DFT results

Within MACE-MPA-0 (machine-learned potential), Cu3 Rh1 (P-6m2, #187) is found to have a heat of formation of 0.0 eV/atom.
Within HSE06, KRuF6 (P312) is found to have a heat of formation of -2.3 eV/atom.
Ru2 Y3 Zn1 (P4/mmm, #123) was studied in HSE06 (remark: doubtful: it includes the strain energy of another functional's geometry), where its heat of formation equals -0.5 eV/atom.
Within rev-vdW-DF2, Au1 Cl1 Cs3 I2 Rb1 (Pm, #6) (remark: doubtful: it includes the strain energy of another functional's geometry) is found to have a heat of formation of -1.5 eV/atom.
Within PBEsol, Zr4Al (I4/m) is found to have a heat of formation of -0.2 eV/atom.
Au4 Sc1 Y3 (P4/mmm, #123) was studied in LDA (remark: doubtful: it includes the strain energy of another functional's geometry), where its heat of formation equals -0.9 eV/atom.
Hf1 Mo2 Si6 (C222, #21) was studied in vdW-DF-C09, where its heat of formation equals -0.5 eV/atom.
Ti3Mo2Si3C8 (P3m1) was studied in HSE06, where its heat of formation equals 0.1 eV/atom.
As2 Ga1 In2 N1 (I-4m2, #119) was studied in PBEsol, where its heat of formation equals 0.0 eV/atom.
Within PET-OMat-S (machine-learned potential), CaLaFe2C2 (Imma) is found to have a heat of formation of -0.2 eV/atom.
Within PBEsol, TaNbCo4B4 (Cmmm) is found to have a heat of formation of -0.6 eV/atom.
Lu1 O8 Ta2 Y1 (C2, #5) was studied in PBEsol, where its heat of formation equals -3.3 eV/atom.